First-principles data

According to r2SCAN, tetragonal Sc2ZrAl5 in I4/mmm, tetragonal has a N(E) within ~0.2 eV of EF of 0.489 states/eV per atom.

According to LDA, rhombohedral TiV2NiSi2 in R-3m, rhombohedral has a N(E) within ~0.2 eV of EF of 1.109 states/eV per atom.

At the r2SCAN+rVV10 level, the (11-20) facet of hexagonal Ta2MoCrN4 in P-6m2, hexagonal (thickness t = 7.1 Å) shows a N(E) within ~0.2 eV of EF of 0.592 states/eV per atom.

According to r2SCAN+D3(BJ)-ATM, orthorhombic Ta5Pt in Cmmm, orthorhombic has a N(E) within ~0.2 eV of EF of 0.722 states/eV per atom.

According to optB88-vdW, the (110) facet of orthorhombic Fe3Al2B2 in Cmmm, orthorhombic (thickness t = 5.7 Å) has a N(E) within ~0.2 eV of EF of 0.691 states/eV per atom, a DOS spin polarization near EF of -29.21 % and a largest local spin magnetic moment μ_spin of 1.956 μB.

According to r2SCAN, the (111) facet of cubic IrRh3 in Pm-3m, cubic (thickness t = 6.6 Å) has a N(E) within ~0.2 eV of EF of 1.560 states/eV per atom.

According to TASK, the (010) facet of orthorhombic Cr2B (thickness t = 7.3 Å) has a N(E) within ~0.2 eV of EF of 0.904 states/eV per atom.

According to v2-sregTM, tetragonal TaMo2B2 in P4/mbm, tetragonal has a N(E) within ~0.2 eV of EF of 0.469 states/eV per atom.

At the r2SCAN+SOC level, tetragonal HfTi3C2N2 in P4mm, tetragonal shows a N(E) within ~0.2 eV of EF of 0.269 states/eV per atom.

At the PBEsol level, the (10-10) facet of hexagonal Sc2TiZn6 in P6/mmm, hexagonal (thickness t = 6.4 Å) shows a N(E) within ~0.2 eV of EF of 1.104 states/eV per atom and a largest local spin magnetic moment μ_spin of 0.000 μB.

According to r2SCAN, body-centered cubic Na has a N(E) within ~0.2 eV of EF of 0.442 states/eV per atom and a Fermi velocity averaged over the Fermi surface of 11.21 10⁵ m/s.

According to PBEsol, the (100) facet of tetragonal CaNi4Sb2 in P4_2/mnm, tetragonal (thickness t = 7.5 Å) has a N(E) within ~0.2 eV of EF of 0.814 states/eV per atom.

According to r2SCAN+SOC, rhombohedral Au4InGa2 in R-3m, rhombohedral has a N(E) within ~0.2 eV of EF of 0.375 states/eV per atom.

At the PBEsol level, the (110) facet of cubic PtGaGe in F-43m, cubic (thickness t = 4.2 Å) shows a N(E) within ~0.2 eV of EF of 0.390 states/eV per atom.

According to rev-vdW-DF2, trigonal Sr2PtIn6 in P-3m1, trigonal (remark: doubtful) has a N(E) within ~0.2 eV of EF of 0.602 states/eV per atom.

At the HSE06 level, the (010) facet of monoclinic Ag2Al in P2_1/m, monoclinic (thickness t = 10.4 Å) (remark: doubtful) shows a N(E) within ~0.2 eV of EF of 0.237 states/eV per atom.

According to HSE06, the (100) facet of tetragonal SrAuCuGe2 in I-4m2, tetragonal (thickness t = 4.3 Å) has a N(E) within ~0.2 eV of EF of 0.542 states/eV per atom.

At the PBEsol level, NbPt6Ni2 in C2/m shows a N(E) within ~0.2 eV of EF of 0.960 states/eV per atom, an isotropic shear modulus μ (Hill approximation) of 97.80 GPa, an E_Hill of 261.6 GPa, an isotropic Poisson ratio (VRH) of 0.337, a polycrystalline longitudinal elastic wave velocity vl of 4.722 km/s and a transverse wave speed cT in a polycrystalline solid of 2.339 km/s.

According to r2SCAN, the (110) facet of tetragonal NiAu4Zn3 in P4/mmm, tetragonal (thickness t = 11.1 Å) has a N(E) within ~0.2 eV of EF of 0.372 states/eV per atom.

At the PBEsol level, the (11-20) facet of hexagonal Ba2PdCuP2 in P-6m2, hexagonal (thickness t = 6.2 Å) shows a N(E) within ~0.2 eV of EF of 0.689 states/eV per atom.

According to HISS, the (10-10) facet of hexagonal TiNb2C in P6_3/mmc, hexagonal (thickness t = 8.0 Å) has a N(E) within ~0.2 eV of EF of 0.523 states/eV per atom.

At the PBEsol level, the (110) facet of tetragonal Ti3VFe4 in P4/mmm, tetragonal (thickness t = 6.1 Å) shows a N(E) within ~0.2 eV of EF of 1.040 states/eV per atom, a DOS spin polarization near EF of -26.47 % and a largest local spin magnetic moment μ_spin of 0.724 μB.

According to PBEsol, the (11-20) facet of trigonal PdNi in P3m1, trigonal (thickness t = 5.3 Å) has a N(E) within ~0.2 eV of EF of 1.703 states/eV per atom, a DOS spin polarization near EF of -71.09 % and a largest local spin magnetic moment μ_spin of 0.921 μB.

At the PBEsol level, the (100) facet of tetragonal PdPtGe in I-4m2, tetragonal (thickness t = 7.9 Å) shows a N(E) within ~0.2 eV of EF of 0.608 states/eV per atom.

According to r2SCAN+rVV10, the (10-10) facet of hexagonal Y3NiGa3Si2 in P-62m, hexagonal (thickness t = 11.8 Å) has a N(E) within ~0.2 eV of EF of 0.297 states/eV per atom.

At the WC level, monoclinic AuAgSn2 in P2_1/m, monoclinic shows a N(E) within ~0.2 eV of EF of 0.403 states/eV per atom.

According to LDA, the (001) facet of monoclinic Ag2CuIn4 in C2/m, monoclinic (thickness t = 10.5 Å) (remark: doubtful) has a N(E) within ~0.2 eV of EF of 0.428 states/eV per atom.

At the HSE06 level, a (10-10) film of Hf6ZnSn2 (about 13 Å thick (on the ordered crystal's own axes), with Pb for the outermost Sn) (remark: doubtful: the average over energy may be far from the value at the Fermi level itself, and can even change the other way) shows a N(E) within ~0.2 eV of EF of 0.683 states/eV per atom.

According to LDA, the (10-11) surface of V7Co6 in R-3m (4.0 Å film) has a N(E) within ~0.2 eV of EF of 1.755 states/eV per atom.

According to LDA, the (100) facet of tetragonal Ag2ZnIn in I4/mmm, tetragonal (thickness t = 6.2 Å) (remark: doubtful) has a N(E) within ~0.2 eV of EF of 0.508 states/eV per atom.

At the r2SCAN level, the (100) facet of orthorhombic TiTaW4 in Cmmm, orthorhombic (thickness t = 6.7 Å) shows a N(E) within ~0.2 eV of EF of 1.115 states/eV per atom.

At the PBEsol level, the (110) facet of tetragonal VPdAu in I4mm, tetragonal (thickness t = 5.8 Å) shows a N(E) within ~0.2 eV of EF of 0.897 states/eV per atom.